First-principles data

Calculations on tetragonal Zn2Mg4La (P4_2/mnm) with r²SCAN yield a reflectance (450 nm) of 63 %, a reflectance (550 nm) of 73 %, a reflectance (633 nm) of 75 % and a reflectance (650 nm) of 75 %. With r²SCAN, we obtain for tetragonal GaTa3 (I-4) a reflectance (450 nm) of 50 %, a reflectance (550 nm) of 53 %, a reflectance (633 nm) of 55 % and a reflectance (650 nm) of 55 %. Calculations on PrIrP (I41md) with r²SCAN yield a reflectance (450 nm) of 46 %, a reflectance (550 nm) of 48 %, a reflectance (633 nm) of 49 % and a reflectance (650 nm) of 49 %. With r²SCAN, we obtain for orthorhombic AuTa3N (Cmcm) a reflectance (450 nm) of 51 %, a reflectance (550 nm) of 51 %, a reflectance (633 nm) of 53 % and a reflectance (650 nm) of 53 %. With r²SCAN, we obtain for hexagonal SnAuAg6 (P-6m2) a reflectance (450 nm) of 70 %, a reflectance (550 nm) of 78 %, a reflectance (633 nm) of 79 % and a reflectance (650 nm) of 80 %. With r²SCAN, we obtain for ZnZr6N4 (Cmcm) a reflectance (450 nm) of 51 %, a reflectance (550 nm) of 54 %, a reflectance (633 nm) of 57 % and a reflectance (650 nm) of 58 %. Calculations on tetragonal Ga3Sc2Ca (P4/mmm) with r²SCAN yield a reflectance (450 nm) of 55 %, a reflectance (550 nm) of 57 %, a reflectance (633 nm) of 55 % and a reflectance (650 nm) of 54 %. With r²SCAN, we obtain for cubic GaAuPdZr (F-43m) a reflectance (450 nm) of 40 %, a reflectance (550 nm) of 47 %, a reflectance (633 nm) of 56 % and a reflectance (650 nm) of 57 %. With r²SCAN, we obtain for hexagonal ZnPdY (P-62m) a reflectance (450 nm) of 46 %, a reflectance (550 nm) of 48 %, a reflectance (633 nm) of 59 % and a reflectance (650 nm) of 60 %. Calculations on La2Ru2Al (Cmce) with r²SCAN yield a reflectance (450 nm) of 54 %, a reflectance (550 nm) of 55 %, a reflectance (633 nm) of 56 % and a reflectance (650 nm) of 56 %. With r²SCAN, we obtain for cubic MnCo2Ge (Fm-3m) a reflectance (450 nm) of 54 %, a reflectance (550 nm) of 44 %, a reflectance (633 nm) of 39 % and a reflectance (650 nm) of 39 %. Calculations on orthorhombic Pd2BaGe2 (Cmcm) with r²SCAN yield a reflectance (450 nm) of 40 %, a reflectance (550 nm) of 45 %, a reflectance (633 nm) of 52 % and a reflectance (650 nm) of 53 %. With r²SCAN, we obtain for tetragonal Al2Cu2Pt2TiSc (P-4m2) a reflectance (450 nm) of 42 %, a reflectance (550 nm) of 47 %, a reflectance (633 nm) of 51 % and a reflectance (650 nm) of 53 %. With r²SCAN, we obtain for Ti2AlSi3 (Amm2) a reflectance (450 nm) of 51 %, a reflectance (550 nm) of 49 %, a reflectance (633 nm) of 50 % and a reflectance (650 nm) of 51 %. Calculations on cubic BiPd4La (F-43m) with r²SCAN yield a reflectance (450 nm) of 52 %, a reflectance (550 nm) of 51 %, a reflectance (633 nm) of 51 % and a reflectance (650 nm) of 50 %. With r²SCAN, we obtain for hexagonal Ga3Pd2RhMg3 (P-62m) a reflectance (450 nm) of 49 %, a reflectance (550 nm) of 60 %, a reflectance (633 nm) of 66 % and a reflectance (650 nm) of 68 %. Calculations on tetragonal Zn2Pd2Mg (P4/mbm) with r²SCAN yield a reflectance (450 nm) of 55 %, a reflectance (550 nm) of 57 %, a reflectance (633 nm) of 60 % and a reflectance (650 nm) of 59 %. With r²SCAN, we obtain for Rb2Au2Pb (C2/c) a reflectance (450 nm) of 45 %, a reflectance (550 nm) of 45 %, a reflectance (633 nm) of 45 % and a reflectance (650 nm) of 45 %. Calculations on tetragonal PtSrGe (I4_1md) with r²SCAN yield a reflectance (450 nm) of 48 %, a reflectance (550 nm) of 43 %, a reflectance (633 nm) of 47 % and a reflectance (650 nm) of 48 %. With r²SCAN, we obtain for trigonal Al2Zr4CN (P-3m1) a reflectance (450 nm) of 50 %, a reflectance (550 nm) of 47 %, a reflectance (633 nm) of 47 % and a reflectance (650 nm) of 47 %. Calculations on tetragonal CuNiNb2 (P4/mmm) with r²SCAN yield a reflectance (450 nm) of 50 %, a reflectance (550 nm) of 53 %, a reflectance (633 nm) of 63 % and a reflectance (650 nm) of 65 %. Calculations on La2RhAg (R-3m) with r²SCAN yield a reflectance (450 nm) of 47 %, a reflectance (550 nm) of 48 %, a reflectance (633 nm) of 56 % and a reflectance (650 nm) of 56 %. Calculations on tetragonal RhCo2V2 (P4/mbm) with r²SCAN yield a reflectance (450 nm) of 68 %, a reflectance (550 nm) of 66 %, a reflectance (633 nm) of 63 % and a reflectance (650 nm) of 63 %. With r²SCAN, we obtain for ScZr2P3 (Pnma) a reflectance (450 nm) of 37 %, a reflectance (550 nm) of 35 %, a reflectance (633 nm) of 32 % and a reflectance (650 nm) of 32 %. Calculations on Sr2PtAg (P4/mmm) with r²SCAN yield a reflectance (450 nm) of 53 %, a reflectance (550 nm) of 55 %, a reflectance (633 nm) of 52 % and a reflectance (650 nm) of 52 %. Calculations on orthorhombic Ti6CuN4 (Cmcm) with r²SCAN yield a reflectance (450 nm) of 49 %, a reflectance (550 nm) of 50 %, a reflectance (633 nm) of 55 % and a reflectance (650 nm) of 56 %. Calculations on cubic GaAuAgMg (F-43m) with r²SCAN yield a reflectance (450 nm) of 70 %, a reflectance (550 nm) of 65 %, a reflectance (633 nm) of 61 % and a reflectance (650 nm) of 60 %. Calculations on tetragonal Ni4Fe (I4/m) with r²SCAN yield a reflectance (450 nm) of 67 %, a reflectance (550 nm) of 65 %, a reflectance (633 nm) of 65 % and a reflectance (650 nm) of 66 %. Calculations on rhombohedral Zr2CBi2 (R-3m) with r2SCAN+rVV10 yield a reflectance (450 nm) of 52 %, a reflectance (550 nm) of 56 %, a reflectance (633 nm) of 56 % and a reflectance (650 nm) of 58 %. With r²SCAN, we obtain for orthorhombic Ga5Ir2Sc5 (Immm) a reflectance (450 nm) of 49 %, a reflectance (550 nm) of 50 %, a reflectance (633 nm) of 51 % and a reflectance (650 nm) of 51 %. With r²SCAN, we obtain for tetragonal Ga2MoZr2 (P4/mbm) a reflectance (450 nm) of 51 %, a reflectance (550 nm) of 49 %, a reflectance (633 nm) of 46 % and a reflectance (650 nm) of 46 %. Calculations on rhombohedral Ga2CaSr2 (R-3m) with r²SCAN yield a reflectance (450 nm) of 47 %, a reflectance (550 nm) of 50 %, a reflectance (633 nm) of 53 % and a reflectance (650 nm) of 54 %.